Computed values

r²SCAN gives monoclinic Mg2Cd2S3Se [No. 8] (remark: doubtful) a hole effective mass (harmonic mean over directions) of 0.617 m_0.
r2SCAN+D3(BJ) predicts that a two-dimensional crystal of rhombohedral Sn3S4Se2 [No. 146] (2 layers thick) has a hole effective mass (harmonic mean over directions) of 0.524 m_0.